Calculated properties

We ran r2SCAN meta-GGA on Y2Cu4AuGa3 in P-4m2 and found that its ε_2^inter(0.5 eV) is 113, its ε_2^inter(0.75 eV) is 50, its ε_2^inter(1 eV) is 29, its ε_2^inter(1.25 eV) is 19, its ε_2^inter(1.5 eV) is 15 and its ε_2^inter(2 eV) is 6.2.